Calculated properties

[r²SCAN] amorphous In-Zn oxide (In:Zn = 1:2), O atom (bonded to 2 In and 2 Zn; 3.82 Å from the defect) at interstitial H (charge -1; as a hydroxyl; nearest metals Zn at 2.4 Å, Zn at 2.4 Å, Zn at 2.4 Å, Zn at 2.4 Å and In at 2.5 Å) (remark: not checked against measurements; a learned potential made the glass; it may ionize in a larger cell; metals trap two of the electrons, and in HSE06 such forms are almost never as stable as charge +1; without the cell's charged background, about 0.2 eV higher per unit of positive charge; with the core hole its sign may differ): O 1s binding energy shift without final-state effects, relative to the O average in the defect-free film = -0.45 eV, initial-state chemical shift of the O 1s XPS binding energy from the same atom's defect-free value = 0.01 eV
[r2SCAN on HSE06 geometries] wurtzite AlN (space group P63mc), W on Al's site, charge -1, spin 2, about Cs symmetry, nucleus: W with 4 N at 2.03 to 2.17 Å, part of the defect and with the most spin (remark: transition-metal guests' couplings missed their lab check; sensitive to the k-mesh; the orbital term is left out, and may be large; the isotropic part lacks core polarization; in a test radical the isotropic part was over 25% off the all-electron value): b(¹⁸³W) (hyperfine tensor with A∥ = a + 2b) = -10.1 MHz
[RPBE] 104° asymmetric (2 -3 5)/(-1 0 -1) grain boundary in NiSi (structure type MnP) decorated with O interstitials, site no. 2 of 156 in order of increasing energy from a machine-learning potential, 0.79 solutes per nm² (remark: not checked against measurements; may depend on the cell's size): segregation energy relative to the most stable site in bulk NiSi (negative if bound) = -2.49 eV
[rev-vdW-DF2] 2-atom Ta cluster on hydroxylated monoclinic HfO2(-111), with 2.3 terminal OH and 2.3 bridging OH per nm², putative ground state, reactive adsorption included (remark: the same calculation in r2SCAN+rVV10 missed its lab check; may include a change of the surface itself; it reacts with the surface, and a lower structure may well be missing): cluster binding energy per atom vs. separated adatoms on the surface (positive = bound) = 1.17 eV
[HSE] scandium aluminum nitride (ScAl7N8) (space group Cm), Ce(Sc) defect, chemically ordered alloy (remark: less sure for a partly filled d or f shell; the host's gap may be too narrow; not checked against measurements): E(0/+) - E_VBM = 2.90 eV, E_CBM - E(0/+) = 2.45 eV
[r²SCAN] amorphous In-Ga-Zn oxide (In:Ga:Zn = 2:3:1), Zn atom (bonded to 4 O; 2.24 Å from the defect) at an O vacancy holding one H (charge +1; as H on metal; the missing O was bonded to 1 In, 2 Ga and 1 Zn; nearest metals Ga at 1.8 Å, Zn at 2.2 Å, In at 2.4 Å, Ga at 3.1 Å and Zn at 3.5 Å) (remark: such values missed their lab check; a learned potential made the glass; includes a lasting rearrangement of the glass): C_Q (e²qQ/h) of ⁶⁷Zn = 20.1 MHz, EFG tensor asymmetry = 0.81
[HSE06 on r2SCAN geometries] a-GaZnO (Ga:Zn = 5:1), Ga atom (bonded to 4 O at 1.83 to 1.93 Å), defect-free, melt-quenched sample 8 (remark: such values missed their lab check; a learned potential made the glass; the sign means little, as η is near 1): ⁷¹Ga quadrupole coupling C_Q (eQV_zz/h) = 19.1 MHz
[RPBE//rev-vdW-DF2] elementary step SiH2I2* → SiHI2* + H* on the Si termination of Mo3Si(110) at 5.9 nm⁻² I precoverage, surface cell area 1.35 nm² (remark: not checked against measurements; the layer rearranges into a higher form than its reference, and a lower one may exist): reaction energy at infinite separation of the adsorbed species = 1.79 eV